* IrO2 (space group P42/mnm), (101) surface: r²SCAN surface energy 2.00 J/m2
* (01-12) trigonal intermetallic Ta4Nb2W3 surface (space group P-3m1): r²SCAN surface energy 2.96 J/m2
* (11-23) hexagonal potassium copper selenide KCuSe surface (space group P63/mmc): r²SCAN surface energy 0.39 J/m2
* (100) cubic mercury cadmium telluride Hg3CdTe4 surface (space group P-43m): r²SCAN surface energy 0.13 J/m2
* (310) orthorhombic intermetallic Zr7Pt10 surface (space group Cmce): r²SCAN surface energy 2.01 J/m2
* (102) tetragonal Mn5SiB2 surface (space group I4/mcm): r²SCAN surface energy 2.27 J/m2
* Rb2Zn3O4 (space group C2/c), (010) surface: r²SCAN surface energy 0.47 J/m2
* (101) orthorhombic Cd2GeAs4 surface (space group Pnma): r²SCAN surface energy 0.48 J/m2
* (100) FeB-type YPt surface (space group Pnma): r²SCAN surface energy 1.44 J/m2
* (20-1) monoclinic palladium rhodium niobium telluride PdRh2Nb4Te12 surface (space group C2/m): r2SCAN+rVV10 surface energy 0.20 J/m2
* (22-1) monoclinic platinum germanide Pt3Ge surface (space group C2/m): r²SCAN (remark: perhaps lowered by a distortion) surface energy 1.52 J/m2
* (010) monoclinic Cu3AsSeS3 surface (space group Cm): r²SCAN surface energy 0.34 J/m2
* Zr4ON3 (space group Cmmm), (201) surface: r²SCAN surface energy 1.53 J/m2
* (101) tetragonal zinc aluminum tin arsenide Zn7AlSn8As16 surface (space group I-4): r²SCAN surface energy 0.57 J/m2
* (201) monoclinic intermetallic BaPd3Bi2 surface (space group C2/m): r²SCAN surface energy 0.75 J/m2
* (311) cubic intermetallic MgPd2Au surface (space group Fm-3m): r²SCAN surface energy 1.41 J/m2
* (10-11) hexagonal intermetallic Nb2Cu3Ga surface (space group P63/mmc): r²SCAN surface energy 2.12 J/m2
* (010) orthorhombic palladium silicide Pd9Si2 surface (space group Pnma): r²SCAN surface energy 1.50 J/m2
* (11-22) hexagonal intermetallic Y5Sn3 surface (space group P63/mcm): r²SCAN surface energy 1.06 J/m2
* (103) orthorhombic intermetallic La3RhBi surface (space group Pnma): r2SCAN+rVV10 surface energy 0.91 J/m2
* LiHg2AlSe4 (space group I-4), (105) surface: r2SCAN+rVV10 surface energy 0.50 J/m2
* (11-22) trigonal BiAlTeO6 surface (space group P312): r²SCAN surface energy 1.01 J/m2
* (023) monoclinic palladium telluride Pd5Te surface (space group C2/m): r²SCAN surface energy 1.11 J/m2
* (211) orthorhombic yttrium cobalt carbide YCoC2 surface (space group Amm2), spin polarization neglected: r²SCAN surface energy 1.90 J/m2
* (201) tetragonal intermetallic Sc2Au2Tl surface (space group P4/mbm): r2SCAN+rVV10 surface energy 1.32 J/m2
* (211) cadmium tin phosphide chalcopyrite surface: r2SCAN+rVV10 surface energy 0.86 J/m2
* Pd4Au3Al (space group I4/mmm), (114) surface: r²SCAN surface energy 1.27 J/m2
* V7Pt (space group Im-3m), (310) surface: r²SCAN surface energy 3.00 J/m2
* (100) cubic Ag3Sn2Si3P6 surface (space group I-43m): r²SCAN (remark: may be polar) surface energy 0.94 J/m2
* Ti2V2C3 (space group C2/m), (001) surface: GGA-PBEsol surface energy 2.68 J/m2
* Nd2Au2Zn15 (space group R-3m), (01-12) surface: r²SCAN surface energy 1.22 J/m2
* Ce5Si3 (space group I4/mcm), (001) surface: r²SCAN surface energy 0.95 J/m2